Computed values

At the SCAN level, Hg2Pt2O7 (space group Fd-3m) shows a volume of 12 Å³/atom.

According to r2SCAN meta-GGA, Mg3Si2Te6 (space group P-31c, no. 163) has a volume of 29 Å³/atom.

At the r²SCAN+rVV10 level, Sn3GeS8 (space group R-3m, no. 166) shows a volume of 23 Å³/atom.

At the r²SCAN+rVV10 level, Hf3Zr3O10Se2 (space group Pc, no. 7) shows a volume of 13 Å³/atom.

According to r2SCAN meta-GGA, Cu5Sn2 (space group R-3m, no. 166) has a volume of 15 Å³/atom.

At the r2SCAN meta-GGA level, Hf6C2N5 (space group C2/m, no. 12) shows a volume of 12 Å³/atom.

According to r2SCAN meta-GGA, Mg6Cu6Be (space group R-3m, no. 166) has a volume of 15 Å³/atom.

According to r2SCAN meta-GGA, Ba10CuB5N12 (space group P4/mmm, no. 123) has a volume of 20 Å³/atom.